{"compound": "BaCaPdO4", "space_group": "P2/m", "method": "PBEsol", "energy of formation [eV/atom]": -1.91}
{"compound": "LiScTe2", "space_group": "P-3m1", "method": "GAM", "energy of formation [eV/atom]": -0.78}
{"compound": "SrCd2H6", "space_group": "P-31m", "method": "PBEsol", "energy of formation [eV/atom]": 0.02}
{"compound": "AlVGe", "space_group": "P4/nmm", "method": "BLYP", "energy of formation [eV/atom]": -0.18}
{"compound": "monoclinic ZnCdSn3O8", "space_group": "Cm", "method": "r2SCAN", "energy of formation [eV/atom]": -1.66}
{"compound": "tetragonal K3InBr4", "space_group": "I4/mmm", "method": "LDA", "energy of formation [eV/atom]": -1.80}
{"compound": "cubic KBaYWO6", "space_group": "F-43m", "method": "r2SCAN", "energy of formation [eV/atom]": -3.03}
{"compound": "cubic V6RuPd", "space_group": "Pm-3", "method": "BEEF-vdW", "energy of formation [eV/atom]": -0.17}
{"compound": "rhombohedral Cd4BeS4Se", "space_group": "R3m", "method": "r2SCAN", "energy of formation [eV/atom]": -0.79}
{"compound": "rhombohedral RbTlSe", "space_group": "R3m", "method": "LDA", "energy of formation [eV/atom]": -0.72}
{"compound": "trigonal Li2AgIrCl6", "space_group": "P-3m1", "method": "r2SCAN", "energy of formation [eV/atom]": -1.12}
{"compound": "rhombohedral Zn3Al2S5Se", "space_group": "R3", "method": "PBEsol", "energy of formation [eV/atom]": -0.90}
{"compound": "orthorhombic BeHg2Cd2S5", "space_group": "Imm2", "method": "r²SCAN-L", "energy of formation [eV/atom]": -0.54}
{"compound": "monoclinic Sr6AsN", "space_group": "C2/m", "method": "r2SCAN", "energy of formation [eV/atom]": -0.59}
{"compound": "Al8CuIr3", "space_group": "P422", "method": "PET-OMAD-S (machine-learned potential)", "energy of formation [eV/atom]": -0.49}
{"compound": "rhombohedral Ti2Se3", "space_group": "R-3c", "method": "r2SCAN", "energy of formation [eV/atom]": -1.31}
{"compound": "cubic MgRhCuGa", "space_group": "F-43m", "method": "PBEsol", "energy of formation [eV/atom]": -0.37}
{"compound": "LiTaIrGa", "space_group": "F-43m", "method": "vdW-DF-cx", "energy of formation [eV/atom]": -0.55}
{"compound": "Cd2Al2Se3Te2", "space_group": "P-3m1", "method": "vdW-DF3-opt2", "energy of formation [eV/atom]": -0.54}
{"compound": "orthorhombic MoAgNi2", "space_group": "Pmm2", "method": "HSE06", "remark": "doubtful: it includes the strain energy of another functional's geometry", "energy of formation [eV/atom]": 0.43}
{"compound": "monoclinic Mg2Rh", "space_group": "C2/c", "method": "HSE06", "energy of formation [eV/atom]": -0.45}
{"compound": "ScZr5", "space_group": "P-62m", "method": "r2SCAN", "energy of formation [eV/atom]": -0.02}
{"compound": "monoclinic La4Te3SeS3", "space_group": "C2", "method": "PET-OMAD-S+D3(BJ) (machine-learned potential)", "energy of formation [eV/atom]": -1.63}
{"compound": "cubic NbCoSn", "space_group": "F-43m", "method": "LDA", "energy of formation [eV/atom]": -0.45}